Computed values

We ran r²SCAN on orthorhombic CaPdZn$_{2}$ in #63 and found that its number of electrons in occupied 4d states per Pd atom is 9.7, its occupied Pd 4d band center relative to the Fermi level is -3.28 eV, its number of electrons in occupied 3d states per Zn atom is 10 and its occupied Zn 3d band center relative to the Fermi level is -7.39 eV. When Mn2SnSe4 in Pnma is calculated with r²SCAN+rVV10, the number of electrons in occupied 3d states per Mn atom is 5.3, the mean energy of the filled manganese 3d states measured from the valence band edge is -3.21 eV, the number of electrons in occupied 5s states per Sn atom is 1.3, the mean energy of the filled tin 5s states measured from the valence band edge is -8.87 eV, the number of electrons in occupied 5p states per Sn atom is 2.1 and the number of electrons in occupied 4p states per Se atom is 4.8. When monoclinic K$_{3}$PaPb$_{2}$Te$_{6}$ in #12 is calculated with r²SCAN+rVV10, the number of electrons in occupied 5f states per Pa atom is 1.7, the mean energy of the filled protactinium 5f states measured from the valence band edge is -0.70 eV, the number of electrons in occupied 5s states per Te atom is 1.7, the mean energy of the filled tellurium 5s states measured from the valence band edge is -9.97 eV, the number of electrons in occupied 5p states per Te atom is 4.6 and the mean energy of the filled tellurium 5p states measured from the valence band edge is -1.38 eV. We ran r²SCAN on monoclinic AuO$_{4}$Te in #14 and found that its number of electrons in occupied 5d states per Au atom is 9.2, its occupied Au 5d band center relative to the Fermi level is -3.22 eV, its number of electrons in occupied 5s states per Te atom is 0.8, its occupied Te 5s band center relative to the Fermi level is -11.47 eV, its number of electrons in occupied 5p states per Te atom is 1.3 and its occupied Te 5p band center relative to the Fermi level is -7.43 eV. When monoclinic GeLaTe$_{3}$ in #14 is calculated with r²SCAN+rVV10, the number of electrons in occupied 5d states per La atom is 1.8, the number of electrons in occupied 4f states per La atom is 0.2, the mean energy of the filled lanthanum 4f states measured from the valence band edge is -1.29 eV, the number of electrons in occupied 4s states per Ge atom is 1.4, the mean energy of the filled germanium 4s states measured from the valence band edge is -9.16 eV and the number of electrons in occupied 4p states per Ge atom is 2.5. We ran r²SCAN on monoclinic MgRhSn$_{3}$ in #12 and found that its number of electrons in occupied 4d states per Rh atom is 8.6, its occupied Rh 4d band center relative to the Fermi level is -2.64 eV, its number of electrons in occupied 5s states per Sn atom is 1.5, its occupied Sn 5s band center relative to the Fermi level is -7.12 eV, its number of electrons in occupied 5p states per Sn atom is 2.7 and its occupied Sn 5p band center relative to the Fermi level is -3.08 eV. We ran r²SCAN on orthorhombic AgGa$_{4}$PtY$_{2}$ in #38 and found that its number of electrons in occupied 4s states per Ga atom is 1.1, its occupied Ga 4s band center relative to the Fermi level is -6.95 eV, its number of electrons in occupied 4p states per Ga atom is 2.3 and its occupied Ga 4p band center relative to the Fermi level is -3.21 eV. We ran r²SCAN+U on monoclinic Cl$_{4}$Cs$_{2}$F$_{2}$Pu in #12 and found that its number of electrons in occupied 5p states per Cs atom is 6.0, its mean energy of the filled cesium 5p states measured from the valence band edge is -6.07 eV, its number of electrons in occupied 6d states per Pu atom is 1.4, its mean energy of the filled plutonium 6d states measured from the valence band edge is -2.56 eV, its number of electrons in occupied 5f states per Pu atom is 4.8 and its mean energy of the filled plutonium 5f states measured from the valence band edge is -1.20 eV. We ran r²SCAN on tetragonal Fe$_{2}$Rh$_{9}$Zn in #123 and found that its number of electrons in occupied 3d states per Fe atom is 6.4, its occupied Fe 3d band center relative to the Fermi level is -3.66 eV, its number of electrons in occupied 4d states per Rh atom is 8.3, its occupied Rh 4d band center relative to the Fermi level is -2.77 eV, its number of electrons in occupied 3d states per Zn atom is 10 and its occupied Zn 3d band center relative to the Fermi level is -7.10 eV. We ran r²SCAN on orthorhombic BaF$_{4}$Mg in #63 and found that its number of electrons in occupied 5p states per Ba atom is 5.9, its mean energy of the filled barium 5p states measured from the valence band edge is -8.34 eV, its number of electrons in occupied 2p states per F atom is 5.8 and its mean energy of the filled fluorine 2p states measured from the valence band edge is -1.08 eV. We ran r²SCAN on monoclinic La$_{2}$OS$_{2}$ in #14 and found that its number of electrons in occupied 5d states per La atom is 1.5, its mean energy of the filled lanthanum 5d states measured from the valence band edge is -2.59 eV, its number of electrons in occupied 4f states per La atom is 0.2, its mean energy of the filled lanthanum 4f states measured from the valence band edge is -1.51 eV, its number of electrons in occupied 2p states per O atom is 4.7 and its mean energy of the filled oxygen 2p states measured from the valence band edge is -2.52 eV. When triclinic AgAuBa$_{3}$ in #2 is calculated with r²SCAN, the number of electrons in occupied 5p states per Ba atom is 6.0, the occupied Ba 5p band center relative to the Fermi level is -14.59 eV, the number of electrons in occupied 4d states per Ag atom is 9.9, the occupied Ag 4d band center relative to the Fermi level is -5.06 eV, the number of electrons in occupied 5d states per Au atom is 9.8 and the occupied Au 5d band center relative to the Fermi level is -4.64 eV. We ran r²SCAN+rVV10 on monoclinic S$_{4}$SiTl$_{4}$ in #9 and found that its number of electrons in occupied 6s states per Tl atom is 1.8, its mean energy of the filled thallium 6s states measured from the valence band edge is -4.16 eV, its number of electrons in occupied 6p states per Tl atom is 1.0, its number of electrons in occupied 3p states per Si atom is 2.2, its number of electrons in occupied 3p states per S atom is 4.6 and its mean energy of the filled sulfur 3p states measured from the valence band edge is -2.20 eV. When monoclinic Ge$_{2}$Sr$_{2}$Zn in #12 is calculated with r²SCAN, the number of electrons in occupied 3d states per Zn atom is 10, the occupied Zn 3d band center relative to the Fermi level is -7.82 eV, the number of electrons in occupied 4s states per Ge atom is 1.7, the occupied Ge 4s band center relative to the Fermi level is -8.58 eV, the number of electrons in occupied 4p states per Ge atom is 3.8 and the occupied Ge 4p band center relative to the Fermi level is -2.42 eV. We ran r²SCAN+rVV10 on monoclinic CrS$_{4}$Sb in #12 and found that its number of electrons in occupied 3d states per Cr atom is 4.7, its mean energy of the filled chromium 3d states measured from the valence band edge is -2.00 eV, its number of electrons in occupied 5s states per Sb atom is 1.4, its mean energy of the filled antimony 5s states measured from the valence band edge is -10.31 eV, its number of electrons in occupied 5p states per Sb atom is 2.4 and its number of electrons in occupied 3p states per S atom is 4.5. We ran r²SCAN on Cu3VSeS3 in R3m and found that its number of electrons in occupied 3d states per Cu atom is 9.6, its mean energy of the filled copper 3d states measured from the valence band edge is -2.54 eV, its number of electrons in occupied 3d states per V atom is 3.9, its mean energy of the filled vanadium 3d states measured from the valence band edge is -2.96 eV, its number of electrons in occupied 4p states per Se atom is 4.6 and its mean energy of the filled selenium 4p states measured from the valence band edge is -3.31 eV.